Calculated properties

Within DFT-r2SCAN, NaLi2CuS2 (space group Ibam) is found to have an electron density-of-states effective mass of 0.51 m₀, a CB effective density of states at 300 K of 9e+18 cm⁻³, a splitting between the lowest and second-lowest conduction bands of 0.38 eV, a hole effective mass m_h* of 1.5 m₀, a m_h* (DOS) of 1.6 m₀ and an effective density of states for holes at T = 300 K of 5.2e+19 cm⁻³.
Within DFT-r2SCAN, CaWO4 (space group P2/c) is found to have an electron density-of-states effective mass of 6.6 m₀, a CB effective density of states at 300 K of 4.3e+20 cm⁻³, a splitting between the lowest and second-lowest conduction bands of 0.30 eV, a hole effective mass m_h* of 4.0 m₀, a m_h* (DOS) of 4.5 m₀ and an effective density of states for holes at T = 300 K of 2.4e+20 cm⁻³.
Within r2SCAN+rVV10, CsNa2Cd2Cl7 (space group I4/mmm) is found to have an electron density-of-states effective mass of 0.58 m₀, a CB effective density of states at 300 K of 1.1e+19 cm⁻³, a splitting between the lowest and second-lowest conduction bands of 1.26 eV, a hole effective mass m_h* of 1.9 m₀, a m_h* (DOS) of 6.1 m₀ and an effective density of states for holes at T = 300 K of 3.8e+20 cm⁻³.
RbPBr3 (space group P-1) was studied in r2SCAN+rVV10, where its electron density-of-states effective mass equals 1.4 m₀, its CB effective density of states at 300 K equals 4.2e+19 cm⁻³, its splitting between the lowest and second-lowest conduction bands equals 0.34 eV, its hole effective mass m_h* equals 3.4 m₀, its m_h* (DOS) equals 4.3 m₀ and its effective density of states for holes at T = 300 K equals 2.2e+20 cm⁻³.
Li2PbUSe4 (space group P2/m) was studied in DFT-r2SCAN, where its electron density-of-states effective mass equals 3.6 m₀, its CB effective density of states at 300 K equals 1.7e+20 cm⁻³, its ΔE to next CB (same spin) equals 0.18 eV, its hole effective mass m_h* equals 2.1 m₀, its m_h* (DOS) equals 4.2 m₀ and its effective density of states for holes at T = 300 K equals 2.1e+20 cm⁻³.
Au3ScO6 (space group P-1) was studied in DFT-r2SCAN, where its electron density-of-states effective mass equals 6.0 m₀, its CB effective density of states at 300 K equals 3.6e+20 cm⁻³, its splitting between the lowest and second-lowest conduction bands equals 0.18 eV, its hole effective mass m_h* equals 2.1 m₀, its m_h* (DOS) equals 2.2 m₀ and its effective density of states for holes at T = 300 K equals 8.1e+19 cm⁻³.
Sr6MgRu2O12 (space group C2/m) was studied in DFT-r2SCAN, where its electron density-of-states effective mass equals 8.5 m₀, its CB effective density of states at 300 K equals 6.3e+20 cm⁻³, its ΔE to next CB (same spin) equals 0.00 eV, its hole effective mass m_h* equals 3.9 m₀, its m_h* (DOS) equals 6.4 m₀ and its effective density of states for holes at T = 300 K equals 4.1e+20 cm⁻³.
K3InSe3 (space group C2/m) was studied in r2SCAN+rVV10, where its electron density-of-states effective mass equals 0.31 m₀, its CB effective density of states at 300 K equals 4.3e+18 cm⁻³, its splitting between the lowest and second-lowest conduction bands equals 1.04 eV, its hole effective mass m_h* equals 3.0 m₀, its m_h* (DOS) equals 2.6 m₀ and its effective density of states for holes at T = 300 K equals 1.1e+20 cm⁻³.
Within r2SCAN+rVV10, PuCl2F2 (space group Cmmm) is found to have an electron density-of-states effective mass of 18 m₀, a CB effective density of states at 300 K of 1.9e+21 cm⁻³, a ΔE to next CB (same spin) of 0.00 eV, an E_CBM(opposite spin) − E_CBM of 1.16 eV, a hole effective mass m_h* of 14 m₀ and a m_h* (DOS) of 8.2 m₀.
Within DFT-r2SCAN, Er2Mo3O10(SeO3)2·H2O (space group P2_1/m) is found to have an electron density-of-states effective mass of 6.6 m₀, a CB effective density of states at 300 K of 4.2e+20 cm⁻³, a splitting between the lowest and second-lowest conduction bands of 0.00 eV, a hole effective mass m_h* of 4.7 m₀, a m_h* (DOS) of 4.1 m₀ and an effective density of states for holes at T = 300 K of 2.1e+20 cm⁻³.
Within DFT-r2SCAN, RbRa2BiO5 (space group Immm) is found to have an electron density-of-states effective mass of 0.58 m₀, a CB effective density of states at 300 K of 1.1e+19 cm⁻³, a splitting between the lowest and second-lowest conduction bands of 2.37 eV, a hole effective mass m_h* of 3.2 m₀, a m_h* (DOS) of 5.5 m₀ and an effective density of states for holes at T = 300 K of 3.3e+20 cm⁻³.
Within r2SCAN+rVV10, Cs2NbSCl5 (space group I4mm) is found to have an electron density-of-states effective mass of 3.1 m₀, a CB effective density of states at 300 K of 1.4e+20 cm⁻³, a splitting between the lowest and second-lowest conduction bands of 0.59 eV, a hole effective mass m_h* of 2.6 m₀, a m_h* (DOS) of 5.6 m₀ and an effective density of states for holes at T = 300 K of 3.4e+20 cm⁻³.